{"compound": "Nb₂W₅", "space_group": "#166", "method": "OFR2", "volume [Å³/atom]": 16.2}
{"compound": "CSi₃", "space_group": "#12", "method": "DFT-r2SCAN", "mean distance from the C site to its 4 nearest neighbours [Å]": 1.921}
{"compound": "beta-CuCNS", "space_group": "#186", "system": "strained +5.4% in shear between [0001] and [11̄00]", "method": "DFT-PBEsol", "lowest optical phonon at the zone centre (negative if imaginary) [cm⁻¹]": 29.89, "mean electronic relative permittivity": 5.045, "long-wavelength refractive index (mean over directions)": 2.246}
{"compound": "Nb₃MoCN₂", "space_group": "#44", "method": "PET-MAD-S 1.6 (machine-learned potential)", "energy of formation [eV/atom]": -0.82}